Relaxed structures from a DFT study of the gas-phase ligand exchange Hf(N(CH3)2)4 + AlI3 → Hf(N(CH3)2)3I + Al(N(CH3)2)I2

They can include metastable forms and fragments. Learned potentials proposed many of the starting structures.

The products' complex (1 Al, 8 C, 24 H, 1 Hf, 3 I and 4 N atoms, singlet), relaxed in ωB97X-D3(BJ):
41
pbc="F F F"
Hf 0.224 -0.31 -0.574
C -1.464 0.194 -2.82
H -2.522 0.506 -2.905
H -1.454 -0.885 -2.586
H -0.983 0.297 -3.81
N -0.754 0.961 -1.804
C -0.599 2.345 -2.195
H -0.07 2.427 -3.164
H -1.577 2.851 -2.305
H -0.018 2.909 -1.452
C -1.854 0.195 1.786
H -2.636 0.315 1.017
H -2.211 0.677 2.713
H -1.712 -0.873 1.981
N -0.595 0.813 1.33
C -0.843 2.257 1.159
H -1.619 2.422 0.395
H -1.176 2.709 2.109
H 0.067 2.789 0.856
C 0.058 -3.137 0.142
H 1.101 -2.81 0.295
H -0.28 -3.589 1.091
H 0.081 -3.913 -0.646
N -0.78 -2.014 -0.246
C -2.164 -2.38 -0.453
H -2.61 -2.799 0.469
H -2.269 -3.14 -1.251
H -2.761 -1.501 -0.74
C 3.164 -0.782 0.945
H 3.659 -0.988 -0.015
H 2.822 -1.731 1.376
H 3.894 -0.335 1.641
N 2.02 0.126 0.743
C 2.492 1.372 0.101
H 1.642 1.975 -0.264
H 3.122 1.134 -0.769
H 3.053 2.008 0.804
Al 0.974 0.438 2.307
I 1.99 -1.194 -2.526
I 0.738 -1.664 3.606
I 1.85 2.325 3.659

An intermediate (1 Al, 8 C, 24 H, 1 Hf, 3 I and 4 N atoms, singlet), relaxed in ωB97X-D3(BJ):
41
pbc="F F F"
Hf -0.333 0.105 -0.052
C 1.727 -0.234 2.368
H 1.254 -1.197 2.603
H 2.505 -0.395 1.607
H 2.2 0.148 3.289
N 0.717 0.718 1.866
C 1.39 1.942 1.38
H 2.058 1.702 0.534
H 1.99 2.412 2.175
H 0.646 2.685 1.051
C -0.92 2.773 -1.798
H -0.209 3.142 -2.563
H -1.94 3.049 -2.134
H -0.726 3.321 -0.865
N -0.79 1.35 -1.594
C -1.015 0.58 -2.806
H -0.913 -0.503 -2.607
H -2.031 0.743 -3.216
H -0.283 0.828 -3.599
C 2.243 0.002 -1.757
H 3.269 0.125 -1.356
H 1.841 1.005 -1.971
H 2.335 -0.536 -2.721
N 1.383 -0.708 -0.828
C 1.867 -2.053 -0.59
H 1.221 -2.592 0.119
H 2.894 -2.057 -0.172
H 1.894 -2.648 -1.525
C -2.935 -1.37 -0.483
H -3.064 -0.413 -1.014
H -3.091 -2.187 -1.214
H -3.737 -1.432 0.277
N -1.622 -1.442 0.135
C -1.412 -2.688 0.843
H -0.466 -2.668 1.406
H -1.382 -3.554 0.153
H -2.211 -2.865 1.585
Al -0.648 1.103 3.127
I -1.431 -0.972 4.217
I 0.083 2.877 4.689
I -2.357 1.906 1.44
